{"compound": "gas-phase reaction Ru(EtCp)(dmpd) + Si(OH)4 → Ru(OSi(OH)3)(dmpd) + EtCpH", "system": "second reactant: a molecular model of a silanol, in a model with no Si-H; surface modeled: silica; EtCpH: 1-ethylcyclopentadiene, dmpd: 2,4-dimethylpentadienyl", "method": "ωB97X-D3(BJ)", "remark": "the new group bends back onto the metal, which a surface may not allow", "reaction entropy at 298 K and 1 bar [J/(mol K)]": 22.4, "zero-point contribution to the reaction enthalpy [kJ/mol]": -1.3}
{"compound": "gas-phase protolysis MoCp(CO)2(NO) + HCl → MoCl(CO)2(NO) + CpH", "method": "ωB97X-D3(BJ)", "reaction entropy at 298 K and 1 bar [J/(mol K)]": 37.9, "zero-point contribution to the reaction enthalpy [kJ/mol]": 6.1}
{"compound": "gas-phase abstraction Cu(acac)2 + OH → Cu(CH3C(O)CHC(CH2)O)(acac) + H2O", "system": "acac: acetylacetonate", "method": "ωB97X-D3(BJ)", "reaction entropy at 298 K and 1 bar [J/(mol K)]": 16.8, "zero-point contribution to the reaction enthalpy [kJ/mol]": -1.3}
{"compound": "gas-phase reaction CH3C(O)OH + SiF(OSiH3)3 → HF + Si(OSiH3)3(OC(O)(CH3))", "system": "second reactant: a molecular model of a fluoride; surface modeled: silica", "method": "ωB97X-D3(BJ)", "reaction entropy at 298 K and 1 bar [J/(mol K)]": -40.0, "zero-point contribution to the reaction enthalpy [kJ/mol]": -6.3}
{"compound": "the gas-phase reaction Al(CH3)3 + B(OH)(OSiH3)2 → Al(OB(OSiH3)2)(CH3)2 + CH4", "system": "second reactant: a molecular model of boron's hydroxyl; surface modeled: silica", "method": "ωB97X-D3(BJ)", "remark": "the new group bends back onto the metal, which a surface may not allow", "reaction entropy at 298 K and 1 bar [J/(mol K)]": -42.3, "zero-point contribution to the reaction enthalpy [kJ/mol]": 2.2}
{"compound": "gas-phase protolysis WH2Cp2 + HI → WHCp2I + H2", "method": "ωB97X-D3(BJ)", "reaction entropy at 298 K and 1 bar [J/(mol K)]": -26.1, "zero-point contribution to the reaction enthalpy [kJ/mol]": -4.0}
{"compound": "gas-phase reaction HfCl4 + Si(OCH3)(OSiH3)3 → Hf(CH3O)Cl3 + SiCl(OSiH3)3", "system": "second reactant: a molecular model of a methoxy group; surface modeled: silica", "method": "ωB97X-D3(BJ)", "reaction entropy at 298 K and 1 bar [J/(mol K)]": 21.0, "zero-point contribution to the reaction enthalpy [kJ/mol]": -1.8}
{"compound": "gas-phase oxidative addition RhCp + SiH2Cl2 → Rh(SiH2Cl)CpCl", "method": "ωB97X-D3(BJ)", "reaction entropy at 298 K and 1 bar [J/(mol K)]": -161.0, "zero-point contribution to the reaction enthalpy [kJ/mol]": 6.0}